{"compound": "Ag3AsSe3", "space_group": "#161", "system": "(0001)-plane biaxial strain: +1.5%, cell clamped out of plane", "method": "vdW-DF", "calculated Eg (direct) [eV]": 1.229}